According to LAK on r2SCAN geometries, an H atom (neighbours In at 1.92 Å (which has 5 O), In at 2.03 Å (5 O); nearest O at 2.63 and 2.64 Å) at an O vacancy holding two H (charge +2; as one H on metal and a hydroxyl; the missing O was bonded to 3 In and 1 Zn; nearest metals In at 2.1 Å, In at 2.1 Å, Zn at 2.5 Å, In at 2.6 Å and Zn at 3.2 Å) in amorphous indium gallium zinc oxide with an atomic ratio of In:Ga:Zn = 2:1:3 (remark: such values missed their lab check, which had only other elements; a learned potential made the glass) has a ²H quadrupole coupling C_Q (eQV_zz/h) of 0.058 MHz and an EFG tensor asymmetry of 0.01. At the HSE06 on r2SCAN geometries level, an H atom (of a hydroxyl; nearest O at 0.968 and 2.40 Å; its O has In at 2.09 Å (which has 5 O), In at 2.18 Å (5 O)) at interstitial H (charge +1; as a hydroxyl; nearest metals In at 2.5 Å, In at 2.6 Å, Ga at 2.9 Å, In at 3.2 Å and In at 3.5 Å) in InGaZnO4 (amorphous, low density, 5.53 g/cm³) (remark: such values missed their lab check, which had only other elements; a learned potential made the glass) shows a ²H quadrupole coupling C_Q (eQV_zz/h) of 0.296 MHz and an EFG tensor asymmetry of 0.09. According to HSE06 on r2SCAN geometries, an H atom (neighbours Zn at 1.64 Å (which has 4 O), Zn at 1.66 Å (3 O); nearest O at 2.58 and 2.62 Å) at interstitial H (charge -1; as H on metal; nearest metals Zn at 1.6 Å, Zn at 1.7 Å, Zn at 2.3 Å, Zn at 2.5 Å and Ga at 2.9 Å) in amorphous Ga-Zn-O with Ga:Zn = 1:2 (remark: such values missed their lab check, which had only other elements; a learned potential made the glass; usually not the lowest form at this charge) has a ²H quadrupole coupling C_Q (eQV_zz/h) of 0.075 MHz and an EFG tensor asymmetry of 0.34. According to HSE06 on r2SCAN geometries, an H atom (of a hydroxyl; nearest O at 0.976 and 2.21 Å; its O has Ga at 1.88 Å (which has 4 O), Ga at 1.92 Å (4 O)) at an O vacancy holding two H (charge +2; as one H on metal and a hydroxyl; the missing O was bonded to 3 Ga; nearest metals Ga at 1.8 Å, Ga at 1.9 Å, Ga at 2.3 Å, Ga at 3.0 Å and Ga at 3.7 Å) in am-Ga2O3 (remark: such values missed their lab check, which had only other elements; a learned potential made the glass) has a ²H quadrupole coupling C_Q (eQV_zz/h) of 0.263 MHz and an EFG tensor asymmetry of 0.09.